Simulation summary

harmonic transition-state theory on r2SCAN+rVV10//rev-vdW-DF2 run on the reaction CCCCC* → CCC* + C2* on Al-terminated Al3Ti(110) (remark: the same calculation in rev-vdW-DF2 missed its lab check on barriers) finished: log10 of the forward rate constant in s⁻¹ (200 °C) = 2.8, log10 of the forward rate constant in s⁻¹ (300 °C) = 4.7, log10 of the forward rate constant in s⁻¹ (400 °C) = 6.1, log10 of the backward rate constant in s⁻¹ (300 °C, per site at unit coverages) = -2.7
harmonic transition-state theory on optB88-vdW//rev-vdW-DF2 run on the reaction Ru(acac)2* + H* → Ru(acac)* + Hacac* on Ru(10-11), Hacac: acetylacetone (enol), acac: acetylacetonate (remark: the same calculation in rev-vdW-DF2 missed its lab check on barriers; only an estimate, as no saddle converged) finished: log10 of the forward rate constant in s⁻¹ (200 °C, per site at unit coverages) = -5.2, log10 of the forward rate constant in s⁻¹ (300 °C, per site at unit coverages) = -1.8, log10 of the forward rate constant in s⁻¹ (400 °C, per site at unit coverages) = 0.7
harmonic transition-state theory on rev-vdW-DF2 run on dissociation of adsorbed HCHO into HCO* and H* on Si-terminated C54 TiSi2(111) (remark: this method missed its lab check on barriers) finished: log10 of the forward rate constant in s⁻¹ (200 °C) = 4.4, log10 of the forward rate constant in s⁻¹ (300 °C) = 5.9, log10 of the forward rate constant in s⁻¹ (400 °C) = 7.0, log10 of the backward rate constant in s⁻¹ (300 °C, per site at unit coverages) = 7.2, log10 of the reaction probability per collision from the gas (300 °C) = 0.0
harmonic transition-state theory on RPBE//rev-vdW-DF2 run on the reaction cyclo[CH(SiI)CHCHCHCH]* → (Cp)* + SiI* on Si-terminated Mo3Si(110) (remark: the barrier may be far too high, as the path may not begin at the reactant's lowest pose; no saddle was found on the path) finished: log10 of the forward rate constant in s⁻¹ (200 °C) = 5.2, log10 of the forward rate constant in s⁻¹ (300 °C) = 6.7, log10 of the forward rate constant in s⁻¹ (400 °C) = 7.8, log10 of the backward rate constant in s⁻¹ (300 °C, per site at unit coverages) = 2.8
harmonic transition-state theory on r2SCAN+rVV10//rev-vdW-DF2 run on scission of surface-bound CH3N(C)CH2CH2N(CH)CH3 into surface-bound CH3N(C)CH2CH2NCH3 and CH on the Al/Ni termination of NiAl(110) (remark: the same calculation in rev-vdW-DF2 missed its lab check on barriers) finished: log10 of the forward rate constant in s⁻¹ (200 °C) = 6.0, log10 of the forward rate constant in s⁻¹ (300 °C) = 7.4, log10 of the forward rate constant in s⁻¹ (400 °C) = 8.3, log10 of the backward rate constant in s⁻¹ (300 °C, per site at unit coverages) = 5.0
harmonic transition-state theory on optB88-vdW//rev-vdW-DF2 run on reaction Ru(Me-amd)2(CO)2* → Ru(Me-amd)2(CO)* + CO* on Ru/Si-terminated CsCl-type RuSi(110), Me-amd: N,N'-dimethylacetamidinate (remark: the same calculation in rev-vdW-DF2 missed its lab check on barriers; no saddle, as the path falls straight to the products) finished: log10 of the forward rate constant in s⁻¹ (200 °C) = 9.5, log10 of the forward rate constant in s⁻¹ (300 °C) = 9.5, log10 of the forward rate constant in s⁻¹ (400 °C) = 9.6, log10 of the backward rate constant in s⁻¹ (300 °C, per site at unit coverages) = -8.5, log10 of the reaction probability per collision from the gas (300 °C) = -0.7
harmonic transition-state theory on r2SCAN+rVV10//rev-vdW-DF2 run on reaction Ir(CH2CHCHCH2)(Cp)* → Ir(CH2CHCHCH2)* + (Cp)* on Ir(211) (remark: the same calculation in rev-vdW-DF2 missed its lab check on barriers; the saddle has no imaginary mode on a rigid slab; the barrier may be far too high, as the path may not begin at the reactant's lowest pose; DFT didn't follow the whole path) finished: log10 of the forward rate constant in s⁻¹ (200 °C) = 2.4, log10 of the forward rate constant in s⁻¹ (300 °C) = 4.2, log10 of the forward rate constant in s⁻¹ (400 °C) = 5.5, log10 of the backward rate constant in s⁻¹ (300 °C, per site at unit coverages) = -12.8, log10 of the reaction probability per collision from the gas (300 °C) = 0.0
harmonic transition-state theory on optB88-vdW//rev-vdW-DF2 run on reaction Co(CH3NC(CH2)NCH3)(Me-amd)* → Co(Me-amd)* + CH3NC(CH2)NCH3* on Si-terminated CoSi2(111), Me-amd: N,N'-dimethylacetamidinate (remark: the same calculation in rev-vdW-DF2 missed its lab check on barriers; the barrier may be too low, as DFT didn't follow the whole path) finished: log10 of the forward rate constant in s⁻¹ (200 °C) = 4.0, log10 of the forward rate constant in s⁻¹ (300 °C) = 5.9, log10 of the forward rate constant in s⁻¹ (400 °C) = 7.2, log10 of the backward rate constant in s⁻¹ (300 °C, per site at unit coverages) = 0.2
harmonic transition-state theory on RPBE//rev-vdW-DF2 run on CH3NH(a) → CH2NH(a) + H(a) on RhAl(110)-Al/Rh finished: log10 of the forward rate constant in s⁻¹ (200 °C) = 4.0, log10 of the forward rate constant in s⁻¹ (300 °C) = 5.5, log10 of the forward rate constant in s⁻¹ (400 °C) = 6.5, log10 of the backward rate constant in s⁻¹ (300 °C, per site at unit coverages) = 7.5
harmonic transition-state theory on RPBE//rev-vdW-DF2 run on the reaction Al(CH3)* + H* → Al* + CH4* on Al-terminated γ-TiAl(110) finished: log10 of the forward rate constant in s⁻¹ (200 °C, per site at unit coverages) = -10.6, log10 of the forward rate constant in s⁻¹ (300 °C, per site at unit coverages) = -6.5, log10 of the forward rate constant in s⁻¹ (400 °C, per site at unit coverages) = -3.6, log10 of the backward rate constant in s⁻¹ (300 °C, per site at unit coverages) = -1.1
harmonic transition-state theory on rev-vdW-DF2 run on surface reaction SiH2N(C(CH3)(NCH3))(CH3)(ads) → SiHN(C(CH3)(NCH3))(CH3)(ads) + H(ads) on NiSi(111) (Ni/Si termination) (remark: this method missed its lab check on barriers; the barrier may be too low, as DFT didn't follow the whole path) finished: log10 of the forward rate constant in s⁻¹ (200 °C) = 6.3, log10 of the forward rate constant in s⁻¹ (300 °C) = 7.7, log10 of the forward rate constant in s⁻¹ (400 °C) = 8.7
harmonic transition-state theory on RPBE//rev-vdW-DF2 run on *MoO2F2 → *MoOF2 + *O over Mo(321) (remark: it probably has a faster way to split) finished: log10 of the forward rate constant in s⁻¹ (200 °C) = 11.0, log10 of the forward rate constant in s⁻¹ (300 °C) = 11.4, log10 of the forward rate constant in s⁻¹ (400 °C) = 11.7, log10 of the backward rate constant in s⁻¹ (300 °C, per site at unit coverages) = 7.6, log10 of the reaction probability per collision from the gas (300 °C) = 0.0
harmonic transition-state theory on rev-vdW-DF2 run on *CH3C(O)N → *CH3CO + *N over Co(0001) (remark: this method missed its lab check on barriers) finished: log10 of the forward rate constant in s⁻¹ (200 °C) = 4.4, log10 of the forward rate constant in s⁻¹ (300 °C) = 5.7, log10 of the forward rate constant in s⁻¹ (400 °C) = 6.7, log10 of the backward rate constant in s⁻¹ (300 °C, per site at unit coverages) = 7.1
harmonic transition-state theory on optB88-vdW//rev-vdW-DF2 run on surface decomposition of Ru(C2H5)Cl(CO)3* to Ru(C2H4)Cl(CO)3* + H* on the Al termination of RuAl(100) (remark: the same calculation in rev-vdW-DF2 missed its lab check on barriers) finished: log10 of the forward rate constant in s⁻¹ (200 °C) = -3.2, log10 of the forward rate constant in s⁻¹ (300 °C) = -0.5, log10 of the forward rate constant in s⁻¹ (400 °C) = 1.5, log10 of the backward rate constant in s⁻¹ (300 °C, per site at unit coverages) = 1.9
harmonic transition-state theory on r2SCAN+rVV10//rev-vdW-DF2 run on the reaction Cu(hfac)(vtms)* → Cu(vtms)* + hfac* on Al-terminated θ-CuAl2(001) precovered with 15.9 Al per nm², 1.83 nm² cell, hfac: hexafluoroacetylacetonate, vtms: vinyltrimethylsilane, SiC5H12 (remark: the same calculation in rev-vdW-DF2 missed its lab check on clean surfaces' barriers; the surface itself rearranges; a bond is so stretched that an adsorbate may be little more than its pieces; an adsorbed state may be short-lived; it may split as it lands; the saddle has no imaginary mode on a rigid slab; may be too fast, as any rise to the separated fragments isn't counted) finished: log10 of the forward rate constant in s⁻¹ (200 °C) = 12.4, log10 of the forward rate constant in s⁻¹ (300 °C) = 12.4, log10 of the forward rate constant in s⁻¹ (400 °C) = 12.4
harmonic transition-state theory on r2SCAN+rVV10//rev-vdW-DF2 run on elementary step MoO(NH2)(OH)* → MoO(NH2)* + OH* on the Mo/N termination of β-Mo2N(001) (remark: the same calculation in rev-vdW-DF2 missed its lab check on barriers) finished: log10 of the forward rate constant in s⁻¹ (200 °C) = 8.7, log10 of the forward rate constant in s⁻¹ (300 °C) = 9.5, log10 of the forward rate constant in s⁻¹ (400 °C) = 10.1, log10 of the backward rate constant in s⁻¹ (300 °C, per site at unit coverages) = 10.0
harmonic transition-state theory on r2SCAN+rVV10//rev-vdW-DF2 run on the reaction SiHCl3* → SiCl3* + H* on Co/Si-terminated CoSi(100) (remark: the same calculation in rev-vdW-DF2 missed its lab check on barriers; a pose with a barely broken bond is lower; it probably has a faster way to split; an earlier saddle may be higher; the slab's lower magnetic state isn't used; further bonds break past the saddle) finished: log10 of the forward rate constant in s⁻¹ (200 °C) = 13.0, log10 of the forward rate constant in s⁻¹ (300 °C) = 13.1, log10 of the forward rate constant in s⁻¹ (400 °C) = 13.1
harmonic transition-state theory on optB88-vdW//rev-vdW-DF2 run on surface decomposition of CH3N(CH3)CH2CHN(CH3)CH3* to CH3N(CH3)CH2CHN(CH2)CH3* + H* on the Si termination of NiSi2(111) (remark: the same calculation in rev-vdW-DF2 missed its lab check on barriers) finished: log10 of the forward rate constant in s⁻¹ (200 °C) = 2.9, log10 of the forward rate constant in s⁻¹ (300 °C) = 4.6, log10 of the forward rate constant in s⁻¹ (400 °C) = 5.8, log10 of the backward rate constant in s⁻¹ (300 °C, per site at unit coverages) = 4.8
harmonic transition-state theory on RPBE//rev-vdW-DF2 run on *CH2CHCHCHO → *CH2CHCHCO + *H over Rh(111) finished: log10 of the forward rate constant in s⁻¹ (200 °C) = 9.9, log10 of the forward rate constant in s⁻¹ (300 °C) = 10.4, log10 of the forward rate constant in s⁻¹ (400 °C) = 10.8, log10 of the backward rate constant in s⁻¹ (300 °C, per site at unit coverages) = 7.6
harmonic transition-state theory on optB88-vdW//rev-vdW-DF2 run on the reaction TiCp(NH)* → Ti(NH)* + (Cp)* on N/Ti-terminated TiN(100) (remark: the same calculation in rev-vdW-DF2 missed its lab check on barriers) finished: log10 of the forward rate constant in s⁻¹ (200 °C) = -7.1, log10 of the forward rate constant in s⁻¹ (300 °C) = -3.5, log10 of the forward rate constant in s⁻¹ (400 °C) = -0.9, log10 of the backward rate constant in s⁻¹ (300 °C, per site at unit coverages) = 11.2
harmonic transition-state theory on RPBE//rev-vdW-DF2 run on SiCl2(CH3)2* dissociation into SiCl2CH3* and CH3* on W(110) (remark: a lower path, on which other bonds change too, may exist; the reactant is unbound in this method, so this means little) finished: log10 of the forward rate constant in s⁻¹ (200 °C) = -0.1, log10 of the forward rate constant in s⁻¹ (300 °C) = 1.9, log10 of the forward rate constant in s⁻¹ (400 °C) = 3.4
harmonic transition-state theory on optB88-vdW//rev-vdW-DF2 run on acac ligand fragmentation (acac* → CH3C(O)CHC(CH2)O* + H*) on Pt(111), acac: acetylacetonate (remark: the same calculation in rev-vdW-DF2 missed its lab check on barriers) finished: log10 of the forward rate constant in s⁻¹ (200 °C) = 6.1, log10 of the forward rate constant in s⁻¹ (300 °C) = 7.4, log10 of the forward rate constant in s⁻¹ (400 °C) = 8.3, log10 of the backward rate constant in s⁻¹ (300 °C, per site at unit coverages) = 4.6
harmonic transition-state theory on RPBE//rev-vdW-DF2 run on H–O bond cleavage in adsorbed OH, leaving H* and O*, on tetragonal MoSi2(112) with Si termination (remark: the surface itself rearranges) finished: log10 of the forward rate constant in s⁻¹ (200 °C) = -4.4, log10 of the forward rate constant in s⁻¹ (300 °C) = -1.5, log10 of the forward rate constant in s⁻¹ (400 °C) = 0.6, log10 of the backward rate constant in s⁻¹ (300 °C, per site at unit coverages) = -0.2
harmonic transition-state theory on optB88-vdW//rev-vdW-DF2 run on OSiO* → SiO* + O* on the Si-terminated tetragonal WSi2(112) surface (remark: the same calculation in rev-vdW-DF2 missed its lab check on barriers; the surface itself rearranges) finished: log10 of the forward rate constant in s⁻¹ (200 °C) = 5.3, log10 of the forward rate constant in s⁻¹ (300 °C) = 6.6, log10 of the forward rate constant in s⁻¹ (400 °C) = 7.6, log10 of the backward rate constant in s⁻¹ (300 °C, per site at unit coverages) = 11.9
harmonic transition-state theory on r2SCAN+rVV10//rev-vdW-DF2 run on CH3CH* → CH3* + CH* on Si-terminated IrSi(011) (b < a < c) (remark: the same calculation in rev-vdW-DF2 missed its lab check on barriers) finished: log10 of the forward rate constant in s⁻¹ (200 °C) = -8.3, log10 of the forward rate constant in s⁻¹ (300 °C) = -4.4, log10 of the forward rate constant in s⁻¹ (400 °C) = -1.7, log10 of the backward rate constant in s⁻¹ (300 °C, per site at unit coverages) = -2.5
harmonic transition-state theory on RPBE//rev-vdW-DF2 run on formation of surface-bound Al(Me-amd) and C2H5 species from adsorbed Al(Me-amd)(C2H5) on the Al/Co-terminated (110) facet of CoAl, Me-amd: N,N'-dimethylacetamidinate finished: log10 of the forward rate constant in s⁻¹ (200 °C) = 13.0, log10 of the forward rate constant in s⁻¹ (300 °C) = 13.1, log10 of the forward rate constant in s⁻¹ (400 °C) = 13.1, log10 of the backward rate constant in s⁻¹ (300 °C, per site at unit coverages) = 6.5
harmonic transition-state theory on r2SCAN+rVV10//rev-vdW-DF2 run on reaction (MeCp)* → cyclo[C(CH2)CHCHCHCH]* + H* on Al/Sc-terminated Al3Sc(111) (remark: the same calculation in rev-vdW-DF2 missed its lab check on barriers) finished: log10 of the forward rate constant in s⁻¹ (200 °C) = 0.4, log10 of the forward rate constant in s⁻¹ (300 °C) = 2.5, log10 of the forward rate constant in s⁻¹ (400 °C) = 4.1, log10 of the backward rate constant in s⁻¹ (300 °C, per site at unit coverages) = 2.3
harmonic transition-state theory on rev-vdW-DF2 run on the reaction AlCpCl2* → AlCl2* + (Cp)* on Al/Ir-terminated IrAl(110) (remark: this method missed its lab check on barriers) finished: log10 of the forward rate constant in s⁻¹ (200 °C) = 5.2, log10 of the forward rate constant in s⁻¹ (300 °C) = 6.9, log10 of the forward rate constant in s⁻¹ (400 °C) = 8.1, log10 of the backward rate constant in s⁻¹ (300 °C, per site at unit coverages) = 6.7, log10 of the reaction probability per collision from the gas (300 °C) = 0.0
harmonic transition-state theory on optB88-vdW//rev-vdW-DF2 run on reaction C2H4* → 2 CH2* on Ni-terminated δ-Ni2Si(100) (axes b < a < c) (remark: the same calculation in rev-vdW-DF2 missed its lab check on barriers) finished: log10 of the forward rate constant in s⁻¹ (200 °C) = -6.8, log10 of the forward rate constant in s⁻¹ (300 °C) = -3.6, log10 of the forward rate constant in s⁻¹ (400 °C) = -1.2, log10 of the backward rate constant in s⁻¹ (300 °C, per site at unit coverages) = 5.4, log10 of the reaction probability per collision from the gas (300 °C) = -8.5
harmonic transition-state theory on r2SCAN+rVV10//rev-vdW-DF2 run on surface decomposition of CHCC* to CCC* + H* on the Si termination of NbSi2(10-12) (remark: the same calculation in rev-vdW-DF2 missed its lab check on barriers; the surface itself rearranges) finished: log10 of the forward rate constant in s⁻¹ (200 °C) = 1.0, log10 of the forward rate constant in s⁻¹ (300 °C) = 3.0, log10 of the forward rate constant in s⁻¹ (400 °C) = 4.5, log10 of the backward rate constant in s⁻¹ (300 °C, per site at unit coverages) = 3.9
harmonic transition-state theory on r2SCAN+rVV10//rev-vdW-DF2 run on the reaction Ti(Cp)* → Ti(cyclo[CCHCHCHCH])* + H* on Si-terminated TiSi(210) (axes b < c < a) (remark: the same calculation in rev-vdW-DF2 missed its lab check on barriers; the barrier may be too low, as DFT didn't follow the whole path) finished: log10 of the forward rate constant in s⁻¹ (200 °C) = 2.4, log10 of the forward rate constant in s⁻¹ (300 °C) = 4.1, log10 of the forward rate constant in s⁻¹ (400 °C) = 5.4, log10 of the backward rate constant in s⁻¹ (300 °C, per site at unit coverages) = 7.1
harmonic transition-state theory on RPBE//rev-vdW-DF2 run on reaction CH2CC* → CH2* + C2* on Si-terminated MnP-type RhSi(011) (axes b < a < c) finished: log10 of the forward rate constant in s⁻¹ (200 °C) = 0.4, log10 of the forward rate constant in s⁻¹ (300 °C) = 2.7, log10 of the forward rate constant in s⁻¹ (400 °C) = 4.3, log10 of the backward rate constant in s⁻¹ (300 °C, per site at unit coverages) = 7.5